| Formula | Method | Remark | Energy change on moving the defect from bulk NiSi to the boundary (negative if energetically favourable) [eV] |
|---|---|---|---|
| diffusion of the pair of substitutional Cu and a vacancy on Ni sites along the (110) twin boundary in MnP-type NiSi | PBEsol | not checked against measurements | -0.60 |